## H_O-doped cubic SrTiO3 (Pm-3m) at 2.08% O-site occupancy (1.0×10^21 cm^-3), non-SOC calculation, ordered array of neutral impurities, host at its undoped r2SCAN lattice constants
HSE06 on r2SCAN geometries results
remark: not checked against measurements
band velocity relative to the undoped band's (corrected for the array's band folding, at the Fermi surface): 0.97
spectral weight kept by the unfolded band (at the Fermi surface): 98 %
share of the band on H (at the Fermi surface): 0.0 %
share of the band on the replaced atom before doping (at the Fermi surface): 0.0 %

## oxidation of the Si–H bond in the silicon cluster model SiH2(SiH3)–H by peracetic acid in water, oxidation in a single elementary step, 1 molar etchant, 3 more waters included explicitly
ωB97M-V/SMD//B3LYP-D4 results
remark: this method missed its lab check
gas-phase electronic part of the Gibbs energy barrier at 25 °C: 119.4 kJ/mol
continuum solvation part of the Gibbs energy barrier at 25 °C: -25.2 kJ/mol
zero-point part of the Gibbs energy barrier at 25 °C: -0.7 kJ/mol
thermal enthalpy part of the Gibbs energy barrier at 25 °C: -0.3 kJ/mol
entropic (-TΔS) part of the Gibbs energy barrier at 25 °C: 48.7 kJ/mol

## IrCl(CO)3 + H2O2 → Ir(OOH)(CO)3 + HCl (gas-phase protonolysis)
ωB97X-D3(BJ) results
reaction entropy at 298 K and 1 bar: -7.0 J/(mol K)
zero-point contribution to the reaction enthalpy: -10.5 kJ/mol

## cubic AlP (space group F-43m), under uniaxial tension along [111], all other stress components relaxed
r2SCAN results
volume change (at 1% tensile strain): 0.6 %
volume change (at 2.5% tensile strain): 1.5 %
volume change (at 5% tensile strain): 3.1 %
volume change (at 7.5% tensile strain): 4.8 %
volume change (at 10% tensile strain): 6.7 %
volume change (at 12.5% tensile strain): 8.6 %

## monoclinic HfO2 (space group P21/c), Al on Hf's site next to Si on Hf's site, charge 0, spin 1/2, about C1 symmetry, nucleus: Hf with 7 O at 2.03 to 2.32 Å, 2.14 Å from the atom with the most spin
PBEsol on HSE06 geometries results
remark: a lower, rearranged state exists
net spin on the atom (in its Voronoi cell): -0.003 electrons

## cubic Rh (space group Fm-3m), mode I cleavage on (211), split where the atomic layer spacing is 0.78 Å
r2SCAN results
remark: r2SCAN probably overstates the clean faces' magnetism
rigid separation energy (at a rigid opening of 1.05 Å): 2.862 J/m²
rigid separation energy (at a rigid opening of 1.4 Å): 3.647 J/m²
rigid separation energy (at a rigid opening of 1.9 Å): 4.409 J/m²
rigid separation energy (at a rigid opening of 2.6 Å): 4.976 J/m²
rigid separation energy (at a rigid opening of 3.6 Å): 5.269 J/m²
rigid separation energy (rigidly separated, far apart): 5.357 J/m²

## tetragonal (P42/nmc) Hf0.5Zr0.5O2 with Sr on 3.12% of the cation sites and compensating vacancies on 1.56% of the O sites, clamped to the polar phase's (111) plane at -3% biaxial strain, in its own lowest orientation, one quasi-random Zr16Hf15SrO63 cell
HSE06 on r2SCAN+rVV10 geometries results
remark: the same calculation in r2SCAN+rVV10 missed its lab check; the tetragonal cell is distorted, and is tetragonal only on average
energy relative to the polar Pca21 film: -26.8 meV per formula unit

## additional H atom in a-Cu60Zr40, average over simulation cells, without tunneling correction
r2SCAN + harmonic transition-state theory results
remark: this method missed its lab check on diffusion barriers; for H in metallic glasses such barriers are mostly above the measured ones; a learned potential made the glass; may be off by several orders of magnitude
log10 of the diffusivity in m²/s (25 °C): -19.4
log10 of the diffusivity in m²/s (100 °C): -16.8
log10 of the diffusivity in m²/s (400 °C): -12.1

## amorphous oxide with a metal composition of In:Ga:Zn = 3:2:1, Ga atom (neighbours O at 1.84, 1.90, 1.93 and 1.95 Å; H at 1.69 Å; nearest metal Zn at 2.93 Å; 1.69 Å from the defect) at an O vacancy with one H 6.8 Å away (charge +1; as H on metal; the missing O was bonded to 2 In, 1 Ga and 1 Zn; the metals nearest to the vacant site are Zn at 1.9 Å, In at 1.9 Å, Ga at 2.3 Å, In at 2.5 Å and In at 3.4 Å)
LAK ΔSCF on r2SCAN geometries results
remark: not checked against measurements; a learned potential made the glass; includes a lasting rearrangement of the glass; without the cell's charged background, about 0.2 eV higher per unit of positive charge
core-level Ga 2p binding-energy shift (relative to its element's mean in the defect-free film): -0.45 eV

## the gas-phase dissociation AlCl2(iPr-amd) → AlCl(iPr-amd) + Cl, iPr-amd: N,N'-diisopropylacetamidinato
ωB97M-V//ωB97X-D3(BJ) results
remark: not checked against measurements
bond dissociation energy at 0 K: 5.51 eV

## first intermediate in the aqueous cleavage of the Si-C bond of SiF3-C2H5 (a cluster model of a low-k film, as made or after a plasma) by HF2⁻, 3 further explicit waters, etchant at 1 mol/L, associative path; at this point: adduct
ωB97M-V/SMD//B3LYP-D4 results
Si-C Wiberg bond order (bond to the leaving group): 0.77
intrinsic atomic orbital charge on the central Si: 1.95 e
intrinsic atomic orbital charge on the leaving C: -0.74 e

## reactant complex of the gas-phase ligand exchange AlF3 + Si(CH3)3(N(CH3)2) → Al(N(CH3)2)F2 + SiF(CH3)3, spin singlet
ωB97M-V//ωB97X-D3(BJ) results
remark: not checked against measurements
enthalpy at 298 K relative to the separated reactants: -186.7 kJ/mol

## rutile GeO2, substitutional nitrogen impurity at the oxygen site, total magnetic moment 1 μB for q = 0 and 0 μB for q = -1
DD-r2SCAN + one-dimensional multiphonon theory with HSE06 coupling results
remark: other routes probably dominate; depends on where the coupling is taken; such values missed their lab check badly, and real capture can be far faster
direct multiphonon capture cross-section at 300 K (electron capture at charge 0): 9.1e-19 cm²

## amorphous oxide with a metal composition of In:Ga:Zn = 5:1:6, O atom (neighbours Zn at 1.94 Å (which has 4 O), Zn at 1.94 Å (4 O), In at 2.14 Å (6 O); 3.61 Å from the defect) at an O vacancy (charge 0; the missing O was bonded to 1 In and 3 Zn; nearest metals In at 1.8 Å, Zn at 1.9 Å, Zn at 2.1 Å, Zn at 2.7 Å and Zn at 3.7 Å)
HSE06 ΔSCF on r2SCAN geometries results
remark: not checked against measurements; a learned potential made the glass
core-level O 1s binding-energy shift (relative to its element's mean in the defect-free film): -0.23 eV

## hydrolytic cleavage of the silicon–oxygen bond of the low-k organosilicate model compound Si(CH3)(OH)2-OSiH3 by H3O⁺ in aqueous acid, with 1 more explicit water and 1 M etchant, adduct-forming associative path
ωB97M-V/SMD//B3LYP-D4 results
remark: this method missed its lab check; with so few waters the barrier may be far off
gas-phase electronic part of the Gibbs energy barrier at 25 °C: -71.1 kJ/mol
continuum solvation part of the Gibbs energy barrier at 25 °C: 93.2 kJ/mol
zero-point part of the Gibbs energy barrier at 25 °C: 11.6 kJ/mol
thermal enthalpy part of the Gibbs energy barrier at 25 °C: 0.0 kJ/mol
entropic (-TΔS) part of the Gibbs energy barrier at 25 °C: 43.9 kJ/mol

## H2O adsorbed on Br-precovered Mo(321) with 7.2 Br atoms per nm², simulation cell of 1.11 nm² in the surface plane
rev-vdW-DF2 results
remark: this method missed its lab check on clean surfaces
adsorption energy (negative if bound): -0.70 eV
change in adsorption energy from the clean surface (positive if weaker): 0.16 eV

## pristine Al(111) slab, band of the C-O stretch of CO bonded to Al (mixed with the C-O stretch of CO bonded to Mo; one mode per cell) at the reacting site after the step Mo(CO)6 → Mo(CO)5* + CO*, lateral cell size 1.1 nm²
PBEsol results
remark: the product may have lower forms
mean length of the stretching bonds: 1.156 Å

## hydroxylated (101) face of α-cristobalite SiO2 with 4.9 OH nm⁻² present as single silanols, band of the O-H stretch of weakly hydrogen-bonded OH bonded to Ga and Si (one mode per cell) at the reacting site before the step Ga-O-H* + HfCl4 → Ga-O-HfCl3* + HCl (earlier: GaMe3 binds at O-H and loses Me as CH4, then H2O replaces the grafted group's Me with OH, releasing CH4 (twice)), lateral cell size 1.6 nm²
rev-vdW-DF2 results
remark: not checked against measurements
infrared intensity (per cell, field normal to the surface): 8.0 km/mol

## one S atom on a suspended h-BN monolayer with a N-centred tetravacancy (the N and its three nearest neighbours removed)
RPBE-D3(0) on r2SCAN+rVV10 geometries results
remark: r2SCAN+rVV10 missed the one such barrier measured; bonds of the sheet break open; the top is no saddle, but the path's highest minimum; partly strain, at r2SCAN+rVV10's lattice constant
energy relative to the free atom (at the transition state for passing through): -5.18 eV
energy relative to an adatom on the pristine sheet (at the transition state for passing through): -4.45 eV

## AlN, defect pair of a substitutional hafnium impurity at the aluminum site and a substitutional carbon impurity at the nitrogen site, charge +1, spin 1/2, about C3v symmetry, nucleus: Hf with 3 N at 2.02 to 2.03 Å and 1 C at 2.09 Å, part of the defect, 2.09 Å from the atom with the most spin
DD-PBE0 on HSE06 geometries results
net spin on the atom (in its Voronoi cell): 0.129 electrons

## beta-Ga2O3 (space group C2/m), defect pair of a substitutional silicon impurity at the gallium site and a substitutional lithium impurity at the gallium site, charge 0, spin 1/2, on the Ga site with 4 O at a mean 1.84 Å and the Ga site with 4 O at a mean 1.84 Å, about C1 symmetry, nucleus: Li with 4 O at 1.86 to 1.99 Å, part of the defect, 1.99 Å from the atom with the most spin
HSE06 results
isotropic ⁷Li hyperfine coupling a: -3.00 MHz
axial ⁷Li hyperfine coupling b (A∥ = a + 2b): 2.69 MHz
quadrupole coupling eQVzz/h of ⁷Li: 0.21 MHz
field-gradient asymmetry η: 0.87
net spin on the atom (in its Voronoi cell): -0.004 electrons
net p spin on the atom (in its PAW sphere): -0.001 electrons

## tetragonal ZrSiO4 (space group I4_1/amd), substitutional ruthenium impurity at the zirconium site
DD-RSH-CAM results
distance from the Ru atom to its nearest neighbour, O (charge -1): 2.20 Å
displacement of the Ru atom from the lattice site (charge -1): 0.00 Å
distance from the Ru atom to its nearest neighbour, O (charge -2): 2.26 Å
displacement of the Ru atom from the lattice site (charge -2): 0.00 Å
distance from the Ru atom to its nearest neighbour, O (charge -4): 2.11 Å
displacement of the Ru atom from the lattice site (charge -4): 0.74 Å

## bare Ru(0001), C atom (bonded to 3 H and C; one of 8 alike) of intact adsorbed Hf(NEt2)4, coverage 0.63 per nm²
r2SCAN ΔSCF on r2SCAN+rVV10 geometries results
remark: not checked against measurements
core-level C 1s binding-energy shift (relative to C bonded to 3 H and C in gaseous Hf(NEt2)4, after adding the adsorbate-free surface's work function): -0.23 eV
initial-state part of the C 1s shift (relative to C bonded to 3 H and C in gaseous Hf(NEt2)4, after adding the adsorbate-free surface's work function): 1.93 eV
final-state (screening) part of the C 1s shift (relative to C bonded to 3 H and C in gaseous Hf(NEt2)4, after adding the adsorbate-free surface's work function): -2.16 eV

## H3PO4-induced splitting of Ge(OH)3-OGe(OH)3 (GeO2 model cluster) at its Ge–O bond under aqueous conditions, 4 extra explicit H2O, [etchant] = 1 M, associative pathway
ωB97M-V/SMD//B3LYP-D4 results
remark: this method missed its lab check
electronic energy of the reactant complex relative to the separated reactants: -70.4 kJ/mol
electronic energy of the first transition state relative to the separated reactants (Ge-O forms): -50.3 kJ/mol
electronic energy of the first intermediate relative to the separated reactants (adduct): -61.8 kJ/mol
electronic energy of the second transition state relative to the separated reactants (H transfer): -50.1 kJ/mol
electronic energy of the second intermediate relative to the separated reactants (adduct): -56.4 kJ/mol
electronic energy of the third transition state relative to the separated reactants (Ge-O breaks): -51.4 kJ/mol

## ZrO2 (Pca2₁) doped with Ti at 12.5% of the cation sublattice, (001) layer under equibiaxial strain of -2%, one Zr28Ti4O64 special quasi-random cell, domain-wall-free polarization reversal through the tetragonal phase
r2SCAN+rVV10 results
remark: not checked against measurements
switching barrier: 53.8 meV per formula unit
energy of the reversed state relative to the start, with the dopants left in place: 2.7 meV per formula unit
spontaneous polarization (half the charge switched along c): 62.3 μC/cm²

## Si2H6 adsorbed on a silicon-terminated TaSi2(10-12) slab precovered with 17.7 tantalum atoms per nm², simulation cell of 1.53 nm² in the surface plane
rev-vdW-DF2 results
remark: an adsorbed state may be short-lived; it may split as it lands; the layer has a lower arrangement that the search missed
shortest bond from adsorbate Si to surface Ta: 2.58 Å
shortest bond from adsorbate H to surface Ta: 2.02 Å
longest Si-H bond length within the adsorbate: 1.84 Å
Si-Si bond length within the adsorbate: 2.35 Å

## cleavage of CHCCHCHC* into CCHCHCC* and H* on Al/Cu-terminated η2-CuAl(001) (setting with b shortest and a longest)
r2SCAN+rVV10//rev-vdW-DF2 results
remark: the same calculation in rev-vdW-DF2 missed its lab check
activation barrier from the adsorbed reactant: 1.22 eV

## otherwise H-saturated 3C-SiC(001)-2×1 slab, reaction B(CH3)3(g) → B(CH3)2* + CH3* (dissociative adsorption) at the two atoms of one dimer (bare Si and bare Si), 1.52 nm² slab cell
RPBE//r2SCAN+rVV10 results
remark: not checked against measurements
adsorption energy before reaction (negative if bound): 0.41 eV
reaction energy (from the separated reactants to the product): -1.40 eV

## reactant complex of the gas-phase ligand exchange Ir(cod)Cp + AlH3 → IrH(cod) + AlH2Cp, singlet; cod: 1,5-cyclooctadiene
PBE0-D3(BJ)//ωB97X-D3(BJ) results
remark: not checked against measurements
enthalpy at 298 K relative to the separated reactants: -67.0 kJ/mol

## amorphous ternary oxide containing gallium and zinc in a mole ratio of 2 to 1, O atom (bonded to 3 Ga; 3.55 Å from the defect) at interstitial H (charge -1; as H on metal; nearest metals Ga at 1.6 Å, Ga at 2.5 Å, Ga at 2.9 Å, Ga at 3.0 Å and Ga at 3.2 Å)
r2SCAN results
remark: not checked against measurements; a learned potential made the glass; usually not the lowest form at this charge; without the cell's charged background, about 0.2 eV higher per unit of positive charge; with the core hole its sign may differ
initial-state O 1s binding-energy shift (relative to its element's mean in the defect-free film): -0.21 eV
initial-state O 1s binding-energy shift (relative to the same atom without the defect): -0.55 eV

## silicon substituted for carbon near the interface of SiO2 with the (1-100) face of 4H-SiC, 4H-SiC side of interface 2, depth 2.1 Å, site with 4 Si neighbors
HSE06 results
remark: one site in one model; a metastable level; includes a wider rearrangement of the stack; its rebonding leaves an atom further out short of a bond; not converged with the cell's size; its depth differs with its charge; this method missed its lab check; includes rebonding
vertical level above valence band of 4H-SiC (charge +4 to +3): 1.64 eV
relaxation energy after the vertical transition (charge +4 to +3): 1.33 eV
mass-weighted displacement ΔQ between the charge states (+4/+3): 15.8 amu^½ Å

## CdTe (F-43m) at a substitutional Br doping level of 2.3×10²⁰ cm⁻³ (Te-site dopant fraction x = 1.56%), ordered neutral dopants, r2SCAN+rVV10 lattice parameters of the pristine host, spin-orbit coupling neglected
r2SCAN results
remark: the same calculation in HSE06 missed its lab check
theoretical change in the band gap on doping (between the host-like band edges): -0.037 eV